Simulation summary

Compound	Case	Functional	Remark	Result
initially bare amorphous HfO2 surface at an adsorbed HF coverage of 2.5 nm⁻²	reaction HF(g) → HF(surface, split or whole), lateral cell area of 1.20 nm²	rev-vdW-DF2//r2SCAN+rVV10	not checked against measurements; a rebuilt layer, which a real surface needn't reach; one patch of a glass that a learned potential made	mean reaction energy (from zero up to this coverage) -1.97 eV; mean reaction energy (from 0.8 per nm² up to this coverage) -1.67 eV
Cu(110) + 1.4 S/nm² (adsorbed on the bare surface)	reaction S(g) → S(surface), lateral cell area of 0.72 nm²	r2SCAN+rVV10	this method missed its lab check	mean reaction energy (from zero up to this coverage) -5.20 eV